Simulation summary

With DFT (r2SCAN), we obtain for a neutral Mo-site vacancy (VMo) in rhombohedral BiMo6Se8 (space group R-3) (periodic cell with 30 atoms) an electronic DOS in a window of about ±0.4 eV centered on the Fermi energy of 0.346 states/eV per atom.
Calculations on a Ti-on-vanadium substitution (Ti_V) in orthorhombic Ru5Ta2V (space group Pbam) (1 in every 4 substituted) with DFT (r2SCAN) yield an electronic DOS in a window of about ±0.4 eV centered on the Fermi energy of 0.513 states/eV per atom.
With vdW-DF-C09, we obtain for Zn substituting for As in KNa2AsI6 (space group R3) (1 in 4) a total spin magnetic moment of the cell of 1 μB and a largest single-site spin moment (m_max) of 0.122 μB.
Calculations on the (010) surface of BaCuSn (space group C2/m) (8.7 Å film) with DFT (LDA) yield a calculated electronic band gap of 0.0 eV.